KIn2CP in P4mm; r2SCAN; formation enthalpy 0.3 eV/atom
α-CsSnI3 in Pm-3m; WC; formation enthalpy -1.2 eV/atom